rearranged form of bare β-Si3N4(0001), one impact of a neutral 35 eV Ar atom, incident along the normal, aimed at a point 0.1 Å from the highest Si atom, on a line that passes 0.10 Å from Si 0.6 Å below the top and 1.66 Å from N at the top, slab at 0 K by r2SCAN+rVV10 on r2SCAN geometries (remark: not checked against measurements; one trajectory, not a mean) → energy of the relaxed post-impact slab and all outgoing species at rest, relative to the initial slab plus the isolated projectile 0.70 eV
dimerized Si(100) (2×1) with a single Br chemisorbed on every dimer atom, one impact of a neutral 25 eV Ar atom, normal-incidence trajectory aimed 0.1 Å off the centre of the widest gap between topmost atoms, 1.90 Å from Si 1.2 Å below the top and 0.15 Å from Si 2.5 Å below the top, slab at 0 K by RPBE on r2SCAN geometries (remark: not checked against measurements; the slab is thin for this impact; not converged with the k-mesh; one trajectory, not a mean) → ΔE$_{final}$ of the relaxed Ar-holding slab and everything that left it, at rest, relative to the untouched slab plus free Ar 11.07 eV
fluorinated m-HfO$_2$($\bar{1}$11) slab with F coverage of 18.3 nm⁻², one impact of a neutral 25 eV Ne atom, incident along the surface normal, on a trajectory passing 1.14 Å from the F atom 1.0 Å above the top and 1.30 Å from the Hf atom 0.5 Å below the top, substrate at 0 K by r²SCAN (remark: not checked against measurements; one trajectory, not a mean) → ΔE$_{final}$ of the relaxed Ne-holding slab and everything that left it, at rest, relative to the untouched slab plus free Ne 2.74 eV